GdZrNi2As2 (space group P-3m1); r2SCAN; ⟨γ⟩_Wulff: 1.408 J m-2; Wulff shape flatness: 1.02; equilibrium crystal shape (ECS) elongation: 1; equilibrium morphology sphericity: 0.96; formation energy of a 5 nm nanoparticle: -0.856 eV per atom
CaLa3Te4 (space group Cmmm); LDA; ⟨γ⟩_Wulff: 0.52 J m-2; largest {hkl} Wulff area fraction: 67 %; Wulff shape flatness: 1.01; equilibrium crystal shape (ECS) elongation: 1.02; equilibrium morphology sphericity: 0.81; formation energy of a 5 nm nanoparticle: -1.468 eV per atom
ZrFe3 (space group P63/mmc); r2SCAN; ⟨γ⟩_Wulff: 1.81 J m-2; largest {hkl} Wulff area fraction: 34 %; Wulff shape flatness: 1; equilibrium crystal shape (ECS) elongation: 1.071; equilibrium morphology sphericity: 0.96; formation energy of a 5 nm nanoparticle: 0.319 eV per atom
CoO2 (space group Pnnm); r²SCAN+U; ⟨γ⟩_Wulff: 1.41 J m-2; Wulff shape flatness: 1.19
Ba4Bi3 (space group I-43d); r²SCAN+rVV10 (remark: with most of the surface rearranged); ⟨γ⟩_Wulff: 0.541 J m-2; largest {hkl} Wulff area fraction: 40 %; Wulff shape flatness: 1; equilibrium crystal shape (ECS) elongation: 1; equilibrium morphology sphericity: 0.96; formation energy of a 5 nm nanoparticle: -0.988 eV per atom
CaAl2O4 (space group P21/c); r2SCAN (remark: with most of the surface rearranged); ⟨γ⟩_Wulff: 1.53 J m-2; largest {hkl} Wulff area fraction: 14 %; Wulff shape flatness: 1.13; equilibrium crystal shape (ECS) elongation: 1.04; equilibrium morphology sphericity: 0.96; formation energy of a 5 nm nanoparticle: -3.167 eV per atom
cubic Zr2C (space group Fd-3m); r2SCAN; ⟨γ⟩_Wulff: 1.994 J m-2; largest {hkl} Wulff area fraction: 65 %; Wulff shape flatness: 1; equilibrium crystal shape (ECS) elongation: 1; equilibrium morphology sphericity: 0.91; formation energy of a 5 nm nanoparticle: -0.454 eV per atom
HfZr5N5 (space group C2/m); PBEsol; ⟨γ⟩_Wulff: 1.74 J m-2; largest {hkl} Wulff area fraction: 33 %; Wulff shape flatness: 1.002; equilibrium crystal shape (ECS) elongation: 1; equilibrium morphology sphericity: 0.81; formation energy of a 5 nm nanoparticle: -1.586 eV per atom
CrZrTe4 (space group P2/m); rev-vdW-DF2; ⟨γ⟩_Wulff: 0.40 J m-2; largest {hkl} Wulff area fraction: 51 %; Wulff shape flatness: 2.68; equilibrium crystal shape (ECS) elongation: 1.09; equilibrium morphology sphericity: 0.78; formation energy of a 5 nm nanoparticle: -0.391 eV per atom
ScRhZn (space group Pnma); r2SCAN; ⟨γ⟩_Wulff: 1.41 J m-2; largest {hkl} Wulff area fraction: 28 %; Wulff shape flatness: 1.016; equilibrium crystal shape (ECS) elongation: 1.03; equilibrium morphology sphericity: 0.95; formation energy of a 5 nm nanoparticle: -0.550 eV per atom
Ti3Si4 (space group Cmcm); PBEsol; ⟨γ⟩_Wulff: 1.59 J m-2; largest {hkl} Wulff area fraction: 28 %; Wulff shape flatness: 1.09; equilibrium crystal shape (ECS) elongation: 1.04; equilibrium morphology sphericity: 0.94; formation energy of a 5 nm nanoparticle: -0.484 eV per atom
ordered ZnTe0.8S0.2 (space group I-4); r²SCAN+rVV10; ⟨γ⟩_Wulff: 0.46 J m-2; largest {hkl} Wulff area fraction: 66 %; Wulff shape flatness: 1; equilibrium crystal shape (ECS) elongation: 1; equilibrium morphology sphericity: 0.90; formation energy of a 5 nm nanoparticle: -0.499 eV per atom
2H-TaS2 (space group P63/mmc); r²SCAN+rVV10; ⟨γ⟩_Wulff: 0.426 J m-2; largest {hkl} Wulff area fraction: 68 %; Wulff shape flatness: 4.76; equilibrium crystal shape (ECS) elongation: 1; equilibrium morphology sphericity: 0.64; formation energy of a 5 nm nanoparticle: -1.111 eV per atom
VMo3 (space group Fm-3m); PBEsol; ⟨γ⟩_Wulff: 3.29 J m-2; largest {hkl} Wulff area fraction: 49.9 %; Wulff shape flatness: 1; equilibrium crystal shape (ECS) elongation: 1; equilibrium morphology sphericity: 0.97; formation energy of a 5 nm nanoparticle: 0.275 eV per atom
Ni6InTe2 (space group I-4m2); r²SCAN+rVV10 (remark: with most of the surface rearranged); ⟨γ⟩_Wulff: 0.50 J m-2; largest {hkl} Wulff area fraction: 66 %; Wulff shape flatness: 4.569; equilibrium crystal shape (ECS) elongation: 1; equilibrium morphology sphericity: 0.66; formation energy of a 5 nm nanoparticle: 0.037 eV per atom
Mo2Ga2C (space group P63/mmc); PBEsol; ⟨γ⟩_Wulff: 1.83 J m-2; largest {hkl} Wulff area fraction: 42 %; Wulff shape flatness: 1; equilibrium crystal shape (ECS) elongation: 1.09; equilibrium morphology sphericity: 0.90; formation energy of a 5 nm nanoparticle: 0.017 eV per atom
Nb4NiSn2 (space group I4/mcm); r2SCAN; ⟨γ⟩_Wulff: 1.58 J m-2; largest {hkl} Wulff area fraction: 49.1 %; Wulff shape flatness: 1; equilibrium crystal shape (ECS) elongation: 1.34; equilibrium morphology sphericity: 0.92; formation energy of a 5 nm nanoparticle: 0.105 eV per atom
ScTi2N2 (space group R-3m); r2SCAN; ⟨γ⟩_Wulff: 1.67 J m-2; largest {hkl} Wulff area fraction: 89.8 %; Wulff shape flatness: 1; equilibrium crystal shape (ECS) elongation: 1.11; equilibrium morphology sphericity: 0.82; formation energy of a 5 nm nanoparticle: -1.517 eV per atom
W2Si (space group I4/mcm); r2SCAN; ⟨γ⟩_Wulff: 2.59 J m-2; Wulff shape flatness: 1.04; equilibrium crystal shape (ECS) elongation: 1; equilibrium morphology sphericity: 0.95; formation energy of a 5 nm nanoparticle: 0.157 eV per atom
ZnBe2S3 (space group Cmc21); r²SCAN+rVV10; ⟨γ⟩_Wulff: 0.85 J m-2; largest {hkl} Wulff area fraction: 23 %; Wulff shape flatness: 1.01; formation energy of a 5 nm nanoparticle: -1.025 eV per atom
Bi2Sn2Te5 (space group P-3m1); r²SCAN+rVV10; ⟨γ⟩_Wulff: 0.29 J m-2; largest {hkl} Wulff area fraction: 46 %; Wulff shape flatness: 2.68; equilibrium crystal shape (ECS) elongation: 1; equilibrium morphology sphericity: 0.79; formation energy of a 5 nm nanoparticle: -0.161 eV per atom
Ni2MnTe3 (space group P63/mmc); r2SCAN (remark: with most of the surface rearranged); ⟨γ⟩_Wulff: 0.19 J m-2; largest {hkl} Wulff area fraction: 68 %; Wulff shape flatness: 4.722; equilibrium crystal shape (ECS) elongation: 1; formation energy of a 5 nm nanoparticle: -0.204 eV per atom
Gd3InO6 (space group Ia-3); r²SCAN+rVV10; ⟨γ⟩_Wulff: 1.09 J m-2; largest {hkl} Wulff area fraction: 100 %; Wulff shape flatness: 1; equilibrium crystal shape (ECS) elongation: 1; formation energy of a 5 nm nanoparticle: -3.120 eV per atom
Zr3C2 (space group R-3m); PBEsol; ⟨γ⟩_Wulff: 1.92 J m-2; largest {hkl} Wulff area fraction: 39 %; Wulff shape flatness: 1.45; equilibrium crystal shape (ECS) elongation: 1; equilibrium morphology sphericity: 0.87; formation energy of a 5 nm nanoparticle: -0.538 eV per atom
BiInO4 (space group P2/c); r²SCAN+rVV10; ⟨γ⟩_Wulff: 1.21 J m-2; largest {hkl} Wulff area fraction: 27 %; Wulff shape flatness: 1.05; equilibrium crystal shape (ECS) elongation: 1.04; equilibrium morphology sphericity: 0.93; formation energy of a 5 nm nanoparticle: -1.243 eV per atom
Ni2As (space group P-62m); r2SCAN; ⟨γ⟩_Wulff: 0.943 J m-2; largest {hkl} Wulff area fraction: 35 %; Wulff shape flatness: 1.24; equilibrium crystal shape (ECS) elongation: 1; equilibrium morphology sphericity: 0.95; formation energy of a 5 nm nanoparticle: -0.121 eV per atom
Fe6ZnInN2 (space group C2/m); r²SCAN+rVV10; ⟨γ⟩_Wulff: 1.623 J m-2; largest {hkl} Wulff area fraction: 41 %; Wulff shape flatness: 1.13; equilibrium crystal shape (ECS) elongation: 1.04; equilibrium morphology sphericity: 0.90; formation energy of a 5 nm nanoparticle: 0.104 eV per atom
Sc3VO6 (space group Ia-3); r2SCAN; ⟨γ⟩_Wulff: 1.131 J m-2; largest {hkl} Wulff area fraction: 99 %; Wulff shape flatness: 1; equilibrium crystal shape (ECS) elongation: 1; equilibrium morphology sphericity: 0.85; formation energy of a 5 nm nanoparticle: -3.421 eV per atom
LiHfGe (space group I4/mmm); r2SCAN; ⟨γ⟩_Wulff: 1.14 J m-2; largest {hkl} Wulff area fraction: 40.7 %; Wulff shape flatness: 1.11; equilibrium crystal shape (ECS) elongation: 1; equilibrium morphology sphericity: 0.89; formation energy of a 5 nm nanoparticle: -0.403 eV per atom
LiScSb (space group P4/nmm); r²SCAN+rVV10; ⟨γ⟩_Wulff: 0.81 J m-2; Wulff shape flatness: 1; equilibrium crystal shape (ECS) elongation: 1.15; formation energy of a 5 nm nanoparticle: -0.723 eV per atom
Mo3Se4 (space group R-3); PBEsol; ⟨γ⟩_Wulff: 0.40 J m-2; Wulff shape flatness: 1.03; equilibrium crystal shape (ECS) elongation: 1; formation energy of a 5 nm nanoparticle: -0.475 eV per atom
Ca3Cd4Sn4 (space group Immm), face: (0 0 1); r²SCAN+rVV10; ⟨γ⟩_Wulff: 0.74 J m-2; largest {hkl} Wulff area fraction: 34 %; Wulff shape flatness: 1.085; equilibrium crystal shape (ECS) elongation: 1.05; equilibrium morphology sphericity: 0.96; formation energy of a 5 nm nanoparticle: -0.309 eV per atom